Within rev-vdW-DF2, the reaction Rh(acac)3* → Rh(CH3C(O)CHC(CH2)O)(acac)2* + H* on Rh(111) precovered with 15.9 Zn per nm² (1.57 nm² cell, acac: acetylacetonate) (remark: this method missed its lab check on clean surfaces' barriers) is found to have an activation energy from the adsorbed reactant of 1.79 eV and a transition-state energy referenced to the vapour-phase reactant of 1.29 eV.